## K4Cl3Br (space group Pmmm, no. 47)
DFT (LDA) results
longest distance from K to its first shell of neighbours: 3.755 Å

## KLaZr2O6 (space group Pmm2, no. 25)
DFT-PBEsol results
longest distance from K to its first shell of neighbours: 3.552 Å